First-principles data

Compound  Space group  Case  Method  Remark  Result
aqueous reaction H3PO4 + Hf(OH)3(NHHf(OH)3) → P(O)(OH)2(OHf(OH)3) + Hf(OH)3(NH2)  -  solutes in molecular (undissociated) form, 1 M in pure water, implicit solvation only  PBE0-D3(BJ)/SMD//B3LYP-D4  checked against only a few measurements  ΔG at 25 °C -81.0 kJ mol⁻¹
second intermediate in the aqueous cleavage of the Si-O bond of Si(OH)2F-OSi(OH)3 (a cluster model of SiO2) by water  -  3 further explicit waters, in pure water, associative path; at this point: adduct  ωB97M-V/SMD//B3LYP-D4  -  Si-O Wiberg bond order (bond to the leaving group) 0.56; intrinsic atomic orbital (IAO) charge on the Si center 1.92 e; IAO atomic charge on the departing O atom -1.04 e
a-InGaZnO$_4$ cooled at a rate of 270 × 10¹² K/s  -  O atom (bonded to 2 In and 2 Zn; 3.28 Å from the defect) at interstitial H (charge +1; as a hydroxyl; nearest metals Ga at 2.4 Å, Zn at 2.5 Å, Zn at 2.6 Å, In at 2.9 Å and Zn at 2.9 Å)  HSE06 on r2SCAN geometries  such values missed their lab check; a learned potential made the glass; includes a lasting rearrangement of the glass  NQCC C_Q for ¹⁷O -1.57 MHz
CO on F-terminated monoclinic HfO$_2$(-111), 18.3 F per nm²  -  adsorbed as the whole molecule, 0.76 per square nanometre  RPBE-D3//r2SCAN+rVV10  not checked against measurements; the surface is metastable, as it has a lower form  adsorption energy (negative if bound) -0.08 eV
GaN  P63mc  S on N's site at the I2 stacking fault on (0001), charge +1  HSE06 on r2SCAN geometries  not checked against measurements  dopant segregation energy at the site closest to the fault plane, taken from the side of the polar fault with the lower dopant energy, negative values meaning segregation is favored -0.004 eV; dopant segregation energy at the most favorable site near the fault, taken from the side of the polar fault with the lower dopant energy, negative values meaning segregation is favored -0.027 eV
normal spinel MgAl$_2$O$_4$  -  Ge atom occupying a Mg lattice site  HSE06  a further charge may be stable  maximum stable charge state, q$_{max}$ 2 e; minimum stable charge q$_{min}$ 0.00 e
monoclinic (P21/c) ZrO2 with Si on 6.25% of the cation sites and Sn on 6.25% of the cation sites  -  stress-free, one quasi-random Zr28Si2Sn2O64 cell  PBEsol  not checked against measurements; a more distorted form of the stress-free monoclinic phase is lower  ⟨ε$_∞$⟩ 5.17
gaseous CuC10H17N2 in the saturated vapor over solid Cu2(C10H17N2)2 (C10H17N2 has SMILES CC1(C)CC2CC(C)(C)[N-]C2=N1)  -  molecular crystal, space group 61 (Pbca), unit cell of 4 formula units  r2SCAN-D4//rev-vdW-DF2  the same calculation in rev-vdW-DF2 missed its lab check on differences between like compounds; melting and decomposition are ignored; this method overstates metal-organics' vapor pressures, on average over tenfold  mole fraction at T(P$_{vap}$ = 1 Torr) 2.3e-23
intermediate minimum on the potential energy surface for the gas-phase ligand exchange MoO2F2 + AlCl3 → MoO2ClF + AlCl2F  -  spin singlet, original and newly formed bonds coexisting  ωB97X-D3(BJ)  -  d(Al–F) for the bond formed by the reaction 1.76 Å; Al-F Mayer bond order (bond formed by the reaction) 0.67
amorphous SiO2 with 4.1 OH per nm²  -  tetrakis(dimethylamido)molybdenum adsorbed on a full inhibitor layer of (dimethylamino)trimethylsilane (bound by SiMe3(NMe2) + H* → SiC3H9* + C2H7N; 2.8 per nm²), 1.45 nm² cell, gas at 10 Pa  transition-state theory on rev-vdW-DF2//r2SCAN+rVV10  not checked against measurements; one patch of a glass that a learned potential made; the slab has a lower form; with estimated vibrations  log10 of the fractional coverage of physisorbed or chemisorbed intact molecules in equilibrium with the gas at 250 °C, not counting reactions -11.5
interstitially incorporated C close to where the SiO$_2$ film meets the 4H-SiC(1-100) substrate  -  0.9 Å into the 4H-SiC from interface 1, bonded to 3 C at charge +2, bonded to 3 C + 1 Si at charge -4  HSE06  one site in one model; the defect moves or rebonds away from this site  integrated spin density in charge state +1 1 Bohr magnetons; shortest bond length of the C atom, to C, charge state +1 1.473 Å; Q(C) from IAO analysis, charge state +1 0.19 e; maximum Hirshfeld spin moment on a single atom (Si), charge state +1 0.54 Bohr magnetons
the aqueous oxidation of the Si-Ge bond of SiH-Ge at a corner of a ten-atom cage cut from silicon and capped with H, as on a (111) face, with Si elsewhere (a cluster model of SiGe) by H2O2  -  3 further explicit waters, etchant at 1 mol/L, multistep oxidation  LC-ωPBE-D3(BJ)/SMD//B3LYP-D4  this method missed its lab check  ΔG(separated reactants → reactant complex) at 25 °C 27.9 kJ mol⁻¹; G(adduct intermediate) − G(separated reactants) at 25 °C 109.6 kJ mol⁻¹; Gibbs free energy change from the free reactants to the second transition state (Ge–O bond forms as the Si–Ge and O–O bonds break and hydrogen is transferred) at 25 °C 165.8 kJ mol⁻¹; G(product complex) − G(separated reactants) at 25 °C -368.3 kJ mol⁻¹
the reaction CH2* + O* → CH* + OH* on Ir(211)  -  -  rev-vdW-DF2  -  C-H separation at the saddle point for the dissociating bond 1.36 Å; d(H–O) at the transition state for the incipient bond 1.31 Å; imaginary frequency of the transition state (magnitude, rigid slab) 1574 cm⁻¹; net QTAIM charge on the adsorbate in the transition state -0.88 e; zero-point energy correction to the forward activation energy -0.15 eV
Cl-covered Si(001)-2×1, strained by +3.0% in its plane  -  reaction SiH4(g) + Cl* → H* + SiH3Cl(g) (exchange with a surface group; the two bonds swap partners) at a surface Si atom, periodic surface cell, 2.51 nm²  r2SCAN+rVV10  -  d(H–Si) at the TS (bond formed) 1.62 Å; d(Si–Cl) at the TS (bond formed) 2.49 Å; R(H-Si) in the transition-state geometry, bond broken 1.70 Å; R(Si-Cl) in the transition-state geometry, bond broken 2.47 Å; lower-bound estimate of the transition structure's imaginary frequency 304 cm⁻¹
gas-phase dissociative electron attachment e⁻ + Hf(OMe)4(OH2) → Hf(OMe)3(OH2)⁻ (as loosely held pieces) + OCH3  -  -  B2GP-PLYP-D3(BJ)//ωB97X-D3(BJ)  not checked against measurements  thermodynamic threshold (T = 0 K) 4.85 eV
Hf(NEt2)4 adsorbed on bare Cu2O(111)  -  adsorbed as the whole molecule, 0.81 per square nanometre  rev-vdW-DF2//r2SCAN+rVV10  not checked against measurements  adsorption energy (negative if bound) -2.58 eV
beta-Si3N4  P63/m  interstitial H next to interstitial O, charge 0, spin 1/2, about C1 symmetry, nucleus: Si with 4 N at 1.73 to 1.74 Å, 2.96 Å from the atom with the most spin  r2SCAN on HSE06 geometries  this charge is never the stable one; the isotropic part lacks core polarization  isotropic HFCC of ²⁹Si -2.15 MHz; A$_{dip}$(²⁹Si) (A∥ = A$_{iso}$ + 2A_dip) -0.47 MHz
the reaction CHCHCH* → CHCHC* + H* on Rh(211)  -  -  harmonic transition-state theory on r2SCAN+rVV10//rev-vdW-DF2  the same calculation in rev-vdW-DF2 missed its lab check on barriers; the slab's lower magnetic state isn't used  log10 k$_f$(200 °C) in s⁻¹ 12.2; log10 k$_f$(300 °C) in s⁻¹ 12.4; log10 k$_f$(400 °C) in s⁻¹ 12.5; base-10 logarithm of the per-site reverse rate constant in s⁻¹ at 300 °C and unit coverages 6.1
OH-terminated amorphous Al$_2$O$_3$ (7.2 OH nm⁻²)  -  reaction O-H* + MoO2Cl2 → O-MoO2Cl* + HCl at a full inhibitor layer of butylamine (bound by BuNH2 + OH* → C4H10N* + H2O; 3.6 per nm²), simulation cell cross-section 1.11 nm²  rev-vdW-DF2//r2SCAN+rVV10  not checked against measurements; one patch of a glass that a learned potential made; the separated products may be too high; the slab has a lower form  overall reaction energy, separated reactants to separated products -0.17 eV
Al–N bond cleavage in [Al(OH)$_3$–NH$_2$]⁻ (a cluster model of AlN in alkaline solution) by aqueous HF$_2$⁻  -  with 3 extra explicit water molecules and 1 M etchant, route where the new group first attaches to the metal  LC-ωPBE-D3(BJ)/SMD//B3LYP-D4  this method missed its lab check; the change with temperature is unreliable; continuum solvation is poor at so high a charge; the metal has fewer neighbors than in many solids, so may react far more easily than its film; the metal may hold too few waters; ωB97M-V's barriers on metals are below measured ones  log10 of the per-bond transition state theory rate in s⁻¹ at 80 °C in 1 M etchant 10.5
Hf-O bond-breaking reaction in wet etching of Hf silicate by aqueous HCl (cluster model HfF$_3$-OSi(OH)$_3$)  -  extra explicit H2O: 3, etchant: 1 mol/L, preassociated, pathway: metal binds incoming ligand first  ωB97M-V/SMD//B3LYP-D4  this method missed its lab check; includes the metal's uptake of water; the metal may hold too few waters; forms with a further bridge, which can be much lower, were left out  electronic energy of the reactant complex relative to the isolated reactants -132.6 kJ mol⁻¹; electronic energy of TS1 (Hf–Cl bond formation) relative to the isolated reactants -111.5 kJ mol⁻¹; electronic energy ΔE of the intact-bond intermediate with a new non-aqua ligand on the metal, measured from the isolated reactants -137.1 kJ mol⁻¹; electronic energy of the hafnium–oxygen bond cleavage transition state (TS2) referenced to the infinitely separated reactants -121.9 kJ mol⁻¹; E$_{elec}$(PC) rel. to isolated reactants -145.9 kJ mol⁻¹
Co + Zr system (two neutral atoms in free space)  -  lowest-energy electronic solution found, vs. two non-interacting atoms  scalar-relativistic MP2  not checked against measurements; less sure, as one determinant describes the pair poorly  interaction energy at a separation of 1 Å 93.96 eV; interaction energy at a separation of 1.1 Å 52.74 eV
GaAs (F-43m) with Sn on 3.12% of the Ga sites (6.9×10²⁰ cm⁻³)  -  periodic array of neutral dopants, at the undoped r2SCAN lattice, no spin-orbit coupling  TASK on r2SCAN geometries  the same calculation in HSE06 missed its lab check  calculated bandgap shift of the undoped host with the same number of added electrons and a uniform compensating background -0.015 eV
OH-terminated amorphous TiO$_2$ (4.1 OH nm⁻²)  -  reaction Ru(tmm)(CO)3 → Ru(tmm)(CO)2* + CO (Ru(tmm)(CO)3 = tricarbonyl(trimethylenemethane)ruthenium) at a full inhibitor layer of 3-hexyne (bound by hexyne + H* → C6H11*; 2.7 per nm²), less one molecule per cell,, 1.46 nm² periodic slab, gas held at 10 Pa  transition-state theory on ωB97M-V//r2SCAN+rVV10  not checked against measurements; an unconfirmed saddle; one patch of a glass that a learned potential made; with estimated vibrations  log10 of the first-order rate constant for reaction of the adsorbed species, in s⁻¹, at 250 °C -2.4